DFT results

Within HSE06//r²SCAN+rVV10, the removal of one surface atom as SiCl(g) on Si(100)-(2×1):H,OH (one OH and one H per dimer, every OH on the same side of the row) after substituting Cl for 2.5 OH per nm² (in-plane supercell area: 1.18 nm2) (remark: not checked against measurements; an upper bound) is found to have a removal energy of the most easily removed site found, with surface species providing any ligands of 6.06 eV.

Within r²SCAN+rVV10, the removal of one surface atom as CuBr(g) on Cu(110) + 16.7 Br/nm² (adsorbed on the bare surface) (in-plane supercell area: 0.72 nm2) (remark: not checked against measurements; a rebuilt layer, which a real surface needn't reach; an upper bound) is found to have a removal energy of the most easily removed site found, with surface species providing any ligands of 3.08 eV.

Within HSE06//r²SCAN+rVV10, the removal of one surface atom as HfCl4(g) on otherwise bare amorphous HfO2 slab carrying 7.5 adsorbed HCl per nm² (in-plane supercell area: 1.20 nm2) (remark: not checked against measurements; a rebuilt layer, which a real surface needn't reach; an upper bound; one patch of a glass that a learned potential made) is found to have a removal energy of the most easily removed site found, with surface species providing any ligands of 0.04 eV.

Within r²SCAN+rVV10, the removal of one surface atom as Al(g) on Al(110) + 2.2 I/nm² (adsorbed on the bare surface) (in-plane supercell area: 0.90 nm2) (remark: not checked against measurements; an upper bound) is found to have a removal energy of the most easily removed site found, with surface species providing any ligands of 3.95 eV.

Within r²SCAN+rVV10, the removal of one surface atom as ZnF2(g) on fluorinated wurtzite ZnO(0001) (5.6 bridging F/nm²) after substitution of 5.5 O/nm² by 2 F each (in-plane supercell area: 1.08 nm2) (remark: not checked against measurements; an upper bound; the polar slab has an unscreened field) is found to have a removal energy of the most easily removed site found, with surface species providing any ligands of 4.08 eV.

The removal of one surface atom as GeBr4(g) on Si0.5Ge0.5(100)-(2×1) surface with one H on each dimer atom, after Br has replaced 4.9 H per nm² (in-plane supercell area: 1.23 nm2) was studied in r²SCAN+rVV10 (remark: not checked against measurements; an upper bound; one random arrangement of the alloy), where its removal energy of the most easily removed site found, with surface species providing any ligands equals 7.09 eV.

The removal of one surface atom as CF(g) on initially bare diamond(100), with symmetric dimers (2×1), after adsorbing 2.0 F per nm² (1.01 nm² cell) was studied in rev-vdW-DF2//r²SCAN+rVV10 (remark: not checked against measurements; an upper bound; its electronic state is in doubt; r2SCAN+rVV10's magnetism here may be an artefact), where its removal energy of the most easily removed site found, with surface species providing any ligands equals 8.53 eV.

Within rev-vdW-DF2//r²SCAN+rVV10, the removal of one surface atom as SiF(g) on 4H-SiC(0001), with one H on each top Si atom, after replacing 6.1 H per nm² by F (in-plane supercell area: 0.98 nm2) (remark: not checked against measurements; an upper bound; on the hexagonally stacked one of this polytype's two terraces) is found to have a removal energy of the most easily removed site found, with surface species providing any ligands of 9.30 eV.

Within rev-vdW-DF2//r²SCAN+rVV10, the removal of one surface atom as GeF(g) on F-adsorbed Ge(100) (θ = 6.3 F/nm², clean starting surface: p(2×2), buckled dimers) (in-plane supercell area: 1.28 nm2) (remark: not checked against measurements; an upper bound) is found to have a removal energy of the most easily removed site found, with surface species providing any ligands of 3.48 eV.